Task: estimate the r²SCAN+rVV10 result for the band of the wag of NH2 bonded to Si (one mode per cell) at the reacting site after the step N-H* + SiMe3(NMe2) → N-SiMe3* + HNMe2 on (10$\bar{1}$0) face of beta-Si$_3$N$_4$ carrying 4.5 NH$_2$ sites and 4.5 NH sites per nm² (supercell cross-section 1.3 nm²) (remark: not checked against measurements; the product may have lower forms; less sure, as it couples to atoms that were held).
Answer: IR intensity per cell from the dynamic dipole normal to the surface 27 km/mol

Q: What does PBEsol ΔSCF on r²SCAN+rVV10 geometries give for an N atom (in C8H24N4Ta; bonded to 2 C and Ta, and to Al of the surface; one of 2 alike) of reacted Ta(NMe2)5 (split into C8H24N4Ta (on Al and O) and C2H6N (on Al)) on bare α-Al2O3(0001) (coverage 0.73 per nm²) (remark: not checked against measurements; other products may be lower)?
A: The ΔBE(N 1s) referenced to N with 2 C neighbors and one Ta neighbor in gaseous Ta(NMe2)5, 5-atom average is 1.41 eV.

Task: estimate the rev-vdW-DF2 result for the reaction Mo(CH2CHCH2)3(CH2CHCH)* → Mo(CH2CHCH2)3* + CH2CHCH* on Mo(110) precovered with 9.1 O per nm² (1.75 nm² cell).
Answer: d(Mo–C) at the transition state for the bond being cleaved 2.81 angstrom, imaginary frequency of the transition state (magnitude, rigid slab) 51 cm-1, net Bader charge on the adsorbate in the activated complex -1.39 e and ΔE$_{ZPE}$‡ for the forward reaction -0.11 eV

Task: estimate the TASK result for W_Hf near the interface of monolayer WS$_2$ capped with amorphous HfO$_2$ (a-HfO$_2$ side, 5.7 Å from interface 1, site with 6 O nearest neighbors) (remark: one site in one model; one charge is only metastable; the same calculation in HSE06 missed its lab check).
Answer: +1/0 transition energy above the valence-band top of single-layer WS$_2$ 2.33 eV

Task: estimate the B3LYP-D4/C-PCM with 12 explicit outer waters result for [Au(CH$_3$N$_5$)(OH)$_2$(H$_2$O)]⁺ in aqueous solution (square planar, singlet, ligand bound by 1 ring N, protonated at ring N; ligand, in any protonation state: 5-aminotetrazolate).
Answer: d$_{av}$(Au–N_ring) 2.041 angstrom, average Au–OH bond length 1.972 angstrom, average Au–OH₂ bond length 2.041 angstrom, number of H-bonds donated to outer-shell waters 5 and number of solute–outer water hydrogen bonds with the solute as acceptor 2

Task: estimate the r²SCAN+rVV10 result for the reaction Ta-N + H2 → Ta-H + H-N of one molecule with one Ta-N bond in amorphous phase of Ta$_3$N$_5$ (at one 2.2 Å bond picked for a low transition state, with the attacked Ta bonded to 6 N, and the leaving N to 4 Ta at angles of 96°, 98° and 160° to the bond, in the product) (remark: a learned potential made the glass; other bonds change too; the attacked bond doesn't fully break).
Answer: d(Ta–N) between the attacked and leaving atoms 2.38 angstrom, Ta–H attack distance (target atom to the attacking atom of the molecule) 1.84 angstrom, distance d(H–H) between the molecule's attacking atom and the atom being transferred 2.22 angstrom and separation between the departing nitrogen and the hydrogen being transferred 1.03 angstrom

Q: What does transition-state theory on r²SCAN+rVV10 give for a single Mg adatom at a densely packed step edge of Al(100) (remark: this method missed its lab check on barriers; the prefactor is assumed, and may be tenfold off)?
A: The single-path rate of adatom descent at the step via atomic exchange at 25 °C is 6400 s⁻¹, the single-path rate of adatom descent at the step via atomic exchange at 100 °C is 420000 s⁻¹, the single-path rate of adatom descent at the step via atomic exchange at 250 °C is 5e+07 s⁻¹ and the single-path rate of adatom descent at the step via atomic exchange at 400 °C is 7.1e+08 s⁻¹.

Task: estimate the r²SCAN result for an O atom (bonded to 3 In and 1 Zn; 3.53 Å from the defect) at an O vacancy holding two H (charge 0; as two H on metals; the missing O was bonded to 2 In and 1 Ga; nearest metals In at 1.8 Å, In at 2.1 Å, Ga at 2.9 Å, In at 3.2 Å and In at 3.5 Å) in amorphous phase of In-Ga-Zn-O with 10:1:1 cation stoichiometry (remark: not checked against measurements; a learned potential made the glass; with the core hole its sign may differ).
Answer: O 1s BE shift (initial state only) vs. mean O BE of the defect-free film -0.19 eV and initial-state O 1s core-level shift (CLS) from the same atom's binding energy in the pristine structure 0.06 eV